{"formula": "Tc3Ti2", "sg": "I4/mmm", "xc": "r²SCAN", "E_f [eV atom⁻¹]": -0.51}